Simulation summary

With PET-OMAD-S (machine-learned potential), we obtain for a gallium dopant on an antimony site in Sc4CuC2Sb [#187] (1 of 4 replaced) a ΔE_sub of 0.35 eV.

Calculations on a ruthenium dopant on a gold site in delta-AuSn (1 of 16 replaced) with r²SCAN (remark: doubtful) yield a ΔE_sub of 0.37 eV.

Calculations on Zr12AlGaO2 [R-3] with DFT-LDA (remark: doubtful: it includes the strain energy of another functional's geometry) yield a ΔH_mix relative to Zr6AlO (R-3) and Zr6GaO (R-3) of 0.455 meV/atom.

Calculations on Y2Au2Bi [#127] with MS-PBEl yield a calculated bandgap energy of 0.00 eV.

Calculations on K2CdSbH (100) [#11] (14.1 Å thick) with DFT-LDA yield an EA of 0.87 eV.

With PET-OMat-S (machine-learned potential), we obtain for a cesium dopant on a potassium site (next to 3 As, 6 K and 1 P) in K4ZnAsP [#160] (1 of 16 replaced) a ΔE_sub of 0.16 eV.

With HSE, we obtain for the (0001) surface of SrAg2S2 [P-3m1] (20.7 Å film) a calculated bandgap energy of 1.76 eV.

Calculations on a neutral silicon monovacancy (site 1 of 2) in Mg2Si (magnesium silicide) [#189] (54-site supercell) with MS2 yield a density of states within about 0.4 eV of the Fermi energy of 0.201 states/eV per atom.

Calculations on a neutral platinum monovacancy in Fe4PtPd3 [#65] (32-site supercell) with BEEF-vdW yield a density of states within about 0.4 eV of the Fermi energy of 0.778 states/eV per atom, a spin polarisation near the Fermi level of -61.42 %, a total spin moment ms of the cell of 51.29 μB and a largest single-site spin moment (m_max) of 2.925 μB.

With GGA-PBEsol, we obtain for W3GeSi5 [#107] a lowest optical phonon frequency at Γ (imaginary shown as negative) of 108.8 1/cm.

Calculations on ZnGa4Al5 (110) [#10] (6.1 Å thick) with HSE yield a workfunction of 4.39 eV.

With PBEsol+D3(BJ), we obtain for ordered Ga0.6Al0.4As0.4Sb0.6 (100) [#119] (8.4 Å thick) (remark: doubtful: the cells may differ in a second way, such as a distortion that only some of them made, so their differences needn't come from the stated change) an E_vac − E_VBM of 4.63 eV.

With v2-sregTM, we obtain for a thin film exposing the (10-10) face of Ca3IrAl3Si2 (thickness ≈ 12 Å, indices referred to the ordered cell, Ba substituted for the outermost Ca) a density of states within about 0.2 eV of the Fermi energy of 0.600 states/eV per atom.

Calculations on a sheet of Mn2GeBr6 [C2/m] (1 layer) with LDA+U yield a largest single-site spin moment (m_max) of 4.594 μB.

Calculations on the (001) surface of Ca3Mg2In2 [Immm] (10.5 Å film) with BLYP yield a density of states within about 0.2 eV of the Fermi energy of 0.667 states/eV per atom.

Calculations on MoZnInF6 [#149] with GGA-PBEsol yield a bulk modulus of 36 GPa.

With GGA-PBEsol, we obtain for Ca2Ge3O8 [#12] a lowest optical phonon frequency at Γ (imaginary shown as negative) of 138.0 1/cm.

With rev-vdW-DF2, we obtain for a two-dimensional crystal of As5P [#39] (thickness of 2 layers) a cleaving energy of 0.53 J m-2.

Calculations on V4Pt5Au (110) [#123] (3.8 Å thick) with r²SCAN yield a workfunction of 4.89 eV.

With PET-OMat-S+D3(BJ) (machine-learned potential), we obtain for a neutral magnesium monovacancy in Mg3BN3 (magnesium boron nitride) [#176] (28-atom cell, chemical potentials of the pure elements) a formation energy E_f of 5.19 eV.

With BEEF-vdW, we obtain for a neutral interstitial copper atom in inverse perovskite Ba3SiO (40-atom cell, chemical potentials of the pure elements) (remark: doubtful: it includes the strain energy of another functional's geometry) a formation energy E_f of 0.78 eV.

With rMS-RPBEl, we obtain for a cobalt dopant on a ruthenium site in MnRuNiAl [#216] (1 of 8 replaced) (remark: doubtful: it includes the strain energy of another functional's geometry) a ΔE_sub of -0.29 eV.

Calculations on Ta2CoIrGe2 [Pmc21] with r²SCAN yield a volume per atom of 14.7 A^3/atom.

Calculations on Nb substituting for Sn (site 2 of 2) in SnSiGe2 [Pmc21] (1 in 8) with BEEF-vdW yield a total spin moment ms of the cell of 1 μB and a largest single-site spin moment (m_max) of 0.723 μB.

With r²SCAN, we obtain for a neutral oxygen monovacancy (site 1 of 2) in Ba2LaFe3O9 [#164] (45-atom cell, chemical potentials of the pure elements) a formation energy E_f of 2.08 eV.

With PET-OMAD-S (machine-learned potential), we obtain for Ta5Nb3 [P4/mmm] a volume per atom of 17.6 A^3/atom.

Calculations on Sr3Au6Zn3AlGa2 [#22] with MGGAC yield a calculated bandgap energy of 0.00 eV.

Calculations on the (110) surface of LaYInGa [P4mm] (10.4 Å film) with r²SCAN yield a density of states within about 0.2 eV of the Fermi energy of 0.790 states/eV per atom.

With HSE, we obtain for the (010) surface of BaHOBr [Pnma] (8.6 Å film) an EA of 1.76 eV.

Calculations on a two-dimensional crystal of LiAlP2S6 [#15] (thickness of 2 layers) with rev-vdW-DF2 yield an E_vac − E_VBM of 6.58 eV.

With DFT-LDA, we obtain for a platinum dopant on a zirconium site (3-fold site) in hexagonal zirconium monoxide (16.7% Pt doping) a density of states within about 0.4 eV of the Fermi energy of 0.416 states/eV per atom.

Calculations on a calcium dopant on a platinum site in Ti3Pt [#223] (1 of 8 replaced) with GGA-PBEsol yield a density of states within about 0.4 eV of the Fermi energy of 1.220 states/eV per atom.